First-principles data

| Compound | Space group | Case | Method | Nearest-neighbour Nb–Te distance, charge state +2 [Å] | Δr(Nb) from the lattice site, q = +2 [Å] | Nearest-neighbour Nb–Te distance, charge state +1 [Å] | Δr(Nb) from the lattice site, q = +1 [Å] | Nearest-neighbour Nb–Te distance, charge state 0 [Å] | Δr(Nb) from the lattice site, q = 0 [Å] |
|---|---|---|---|---|---|---|---|---|---|
| ordered Mg₀.₇₅Cd₀.₂₅Te | No. 215 | Nb atom occupying a Cd lattice site (NbCd), ordered phase of the alloy | DD-RSH-CAM | 2.67 | 0.01 | 2.77 | 0.01 | 2.83 | 0.16 |